First-principles data

Compound & Symmetry & Theory & Result \\
\hline
hexagonal gallium(III) sulfide & - & at 0 K, r2SCAN & maximum r$_{ij}$^S 4.13 pm/V; maximum ratio of clamped n³r to the dielectric constant in the field direction 4.96 pm/V; n³r^S in the optimum orientation 54.1 pm/V \\
tetragonal germanium ditelluride & I$\bar{4}$2d & at 0 K, r2SCAN+rVV10 & maximum r$_{ij}$^S 16.31 pm/V; maximum clamped electro-optic figure of merit n³r 594.0 pm/V; maximum clamped electro-optic figure of merit n³r/ε (ε along the field) 39.091 pm/V \\
tetragonal Cd2 Cu1 Ga1 Te4 & I$\bar{4}$ & at 0 K, r2SCAN+rVV10 & maximum r$_{ij}$^S 7.48 pm/V; maximum clamped electro-optic figure of merit n³r 214.9 pm/V; maximum clamped electro-optic figure of merit n³r/ε (ε along the field) 17.96 pm/V \\
tetragonal Cd1 S4 Zn3 & I$\bar{4}$2m & at 0 K, r2SCAN & maximum r$_{ij}$^S 2.52 pm/V; maximum ratio of clamped n³r to the dielectric constant in the field direction 3.67 pm/V; n³r^S in the optimum orientation 32.2 pm/V \\
rhombohedral Bi1 O3 Tm1 & R3c & at 0 K, r2SCAN & maximum r$_{ij}$^S 19.76 pm/V; maximum ratio of clamped n³r to the dielectric constant in the field direction 8.45 pm/V; n³r^S in the optimum orientation 216.0 pm/V \\
orthorhombic Cd1 Ge1 Li2 O4 & Pmn2$_1$ & at 0 K, r2SCAN+rVV10 & maximum r$_{ij}$^S 1.55 pm/V; n³r^S in the optimum orientation 9.5 pm/V; maximum ratio of clamped n³r to the dielectric constant in the field direction 1.24 pm/V \\
gallium arsenide & - & at 0 K, r2SCAN & maximum r$_{ij}$^S 2.70 pm/V; maximum clamped electro-optic figure of merit n³r 107.6 pm/V; maximum clamped electro-optic figure of merit n³r/ε (ε along the field) 7.887 pm/V \\
monoclinic gallium(III) telluride & Cc & at 0 K, r2SCAN & maximum r$_{ij}$^S 14.72 pm/V; maximum clamped electro-optic figure of merit n³r/ε (ε along the field) 32.343 pm/V; maximum clamped electro-optic figure of merit n³r 475.1 pm/V \\
orthorhombic Al2 K3 O12 P3 & Pna2$_1$ & at 0 K, r2SCAN+rVV10 & maximum r$_{ij}$^S 0.34 pm/V; maximum clamped electro-optic figure of merit n³r 1.1 pm/V; maximum clamped electro-optic figure of merit n³r/ε (ε along the field) 0.22 pm/V \\
tetragonal Al1 Nd1 O4 Sr1 & I4mm & at 0 K, r2SCAN & maximum r$_{ij}$^S 4.45 pm/V; maximum ratio of clamped n³r to the dielectric constant in the field direction 2.20 pm/V; n³r^S in the optimum orientation 35.8 pm/V \\
orthorhombic Ga1 Ho3 S6 & Cmc2$_1$ & at 0 K, r2SCAN & maximum r$_{ij}$^S 2.56 pm/V; maximum ratio of clamped n³r to the dielectric constant in the field direction 3.09 pm/V; n³r^S in the optimum orientation 39.0 pm/V \\
orthorhombic Ag1 B1 Cd2 S4 & Pmn2$_1$ & at 0 K, r2SCAN & maximum r$_{ij}$^S 2.91 pm/V; maximum clamped electro-optic figure of merit n³r 45.0 pm/V; maximum clamped electro-optic figure of merit n³r/ε (ε along the field) 4.68 pm/V \\
C6O3N6 & P21 & at 0 K, r2SCAN+rVV10 & maximum r$_{ij}$^S 0.76 pm/V; maximum clamped electro-optic figure of merit n³r 4.5 pm/V; maximum clamped electro-optic figure of merit n³r/ε (ε along the field) 1.66 pm/V \\
CTGS (CTGS) & - & at 0 K, r2SCAN & maximum r$_{ij}$^S 1.04 pm/V; maximum ratio of clamped n³r to the dielectric constant in the field direction 0.29 pm/V; n³r^S in the optimum orientation 5.95 pm/V \\
cubic S1 Te3 Zn4 & P$\bar{4}$3m & at 0 K, r2SCAN+rVV10 & maximum r$_{ij}$^S 3.30 pm/V; n³r^S in the optimum orientation 65.3 pm/V; maximum ratio of clamped n³r to the dielectric constant in the field direction 6.41 pm/V \\
LiGaSe2 & Pna21 & at 0 K, r2SCAN & maximum r$_{ij}$^S 2.39 pm/V; maximum ratio of clamped n³r to the dielectric constant in the field direction 3.63 pm/V; n³r^S in the optimum orientation 29.7 pm/V \\
indium phosphide & - & at 0 K, r2SCAN+rVV10 & maximum r$_{ij}$^S 2.79 pm/V; maximum clamped electro-optic figure of merit n³r 83.3 pm/V; maximum clamped electro-optic figure of merit n³r/ε (ε along the field) 6.66 pm/V \\
monoclinic B2 K1 O6 Sb1 & Cc & at 0 K, r2SCAN & maximum r$_{ij}$^S 0.98 pm/V; maximum ratio of clamped n³r to the dielectric constant in the field direction 0.60 pm/V; n³r^S in the optimum orientation 4.4 pm/V \\
tetragonal tribarium silicate & I4/mcm & at 0 K, the Pockels tensor & maximum r$_{ij}$^S 0.00 pm/V; maximum clamped electro-optic figure of merit n³r/ε (ε along the field) 0.00 pm/V; maximum clamped electro-optic figure of merit n³r 0.00 pm/V \\
claudetite II (arsenic trioxide) & - & at 0 K, the Pockels tensor & maximum r$_{ij}$^S 0.00 pm/V; maximum clamped electro-optic figure of merit n³r/ε (ε along the field) 0.00 pm/V; maximum clamped electro-optic figure of merit n³r 0.00 pm/V \\